DFT results

PET-MAD-S 1.6 (machine-learned potential) gives NaCaBr3 (Pm-3m) a V/N of 35.8 A^3/atom.

DFT (r2SCAN) gives a sheet of GeSb2Se4 (remark: doubtful) an electron affinity of 5.66 eV.

PBE+D3(BJ) predicts that TaMoS$_{2}$Se$_{2}$ (P$\bar{6}$m2, hexagonal) has a crystallographic density D$_{x}$ of 7.183 g/cm3, a mean distance to the closest neighbouring atom of 2.496 Å, a unit-cell parameter a of 3.290 Å, a lattice parameter c of 12.31 Å and a mean Ta-site bond distance (CN = 6) of 2.464 Å.

DFT (PBEsol) gives half-Heusler TaFeSb (F-43m) a C$_{44}$ of 83.45 GPa, a Hill-averaged Poisson ratio of 0.284, a speed of sound (longitudinal, polycrystalline) of 5.256 km/s, a transverse acoustic velocity v$_{T}$ in polycrystalline form of 2.888 km/s and a Debye temperature (elastic) of 372.6 K.